Simulation summary

Calculations on AsMe3 adsorbed on hydroxylated α-Al2O3(0001), with 15.3 bridging OH per nm² (non-dissociative adsorption, θ = 0.73 nm⁻²) with r2SCAN+rVV10 yield a shortest nonbonded distance from As of the adsorbed species to H of the substrate surface of 2.58 Å.
Calculations on the intermediate in the aqueous oxidation of the Si-Si bond of SiH2(OH)-Si(SiH3)2GeH3 (a cluster model of SiGe) by peracetic acid (3 further explicit waters, etchant at 1 mol/L, multistep oxidation; at this point: adduct) with B3LYP-D4/C-PCM yield a Si-Si bond distance (bond to the leaving group) of 2.384 Å.
With PBEsol, we obtain for wurtzite Al0.75Sc0.25N with Hf on 6.25% of the cation sites and compensating vacancies on 2.08% of the cation sites ((0001) film at +2% biaxial strain, one quasi-random Al32Sc12Hf3N48 cell, single domain) (remark: not checked against measurements; functionals disagree widely) a piezoelectric tensor element e33 of 4.13 C/m2.
With HSE06 ΔSCF on r2SCAN+rVV10 geometries, we obtain for a C atom (bonded to H and 2 C; C-C 1.39 Å; the lower in binding energy of 2 such) of gaseous aniline (isolated gas-phase molecule) a C 1s BE (vs. E_vac, one-point calibration to experiment) of 289.75 eV and a C 1s binding energy shift relative to C bonded to 4 H in gas-phase CH4 of -1.09 eV.
With LDA, we obtain for charge-compensated Gd/Ti co-doped polar orthorhombic ZrO2 (Pca2_1) with Gd on 12.5% and Ti on 6.25% of cation sites and vacancies on 3.12% of O sites (zero stress, one Zr26Gd4Ti2O62 SQS supercell, coherent switching, oxygen moving across the cation planes, Pbcm pathway) (remark: not checked against measurements; the polar phase is strongly distorted) a polarization reversal barrier of 140.0 meV per formula unit, an energy offset of the reversed-polarization state from the starting state, without dopant migration of 45.0 meV per formula unit and a spontaneous polarisation along c, taken as half the switched charge of 71.1 μC/cm².
Calculations on the first transition state in the aqueous cleavage of the Si-Si bond of Si(OH)2F-SiH3 (a cluster model of silicon) by HF2⁻ (3 further explicit waters, etchant at 1 mol/L, associative path; at this point: Si-F forms) with B3LYP-D4/C-PCM yield a Si-Si bond distance (bond to the leaving group) of 2.332 Å, an imaginary frequency (absolute value) of 114 cm⁻¹, an interatomic distance r(Si-F) for the developing bond of 2.345 Å and an angle between the incoming and leaving groups at the reaction center of 76 deg.
With LDA, we obtain for polar orthorhombic (Pca21) HfO2 with Y on 12.5% of the cation sites and compensating vacancies on 3.12% of the O sites, with the dopants filling adjacent cation planes in turn, normal to the polar phase's c axis (stress-free, Hf28Y4O62 cell, single domain, axis 1 the long one and 3 along the polarization as counted from fluorite) (remark: not checked against measurements; a more distorted form of the stress-free polar phase is lower) a piezoelectric tensor element e33 of -1.20 C/m2, a piezoelectric tensor element e31 of -0.77 C/m2, a piezoelectric tensor element e32 of -0.99 C/m2, a piezoelectric tensor element e15 of 0.02 C/m2 and a piezoelectric tensor element e24 of 0.65 C/m2.
With ωB97M-V//ωB97X-D3(BJ), we obtain for the gas-phase dissociation Si(iPr)Cl2⁻ → SiCl2⁻ + iPr (remark: not checked against measurements) a 0 K dissociation energy of 2.87 eV.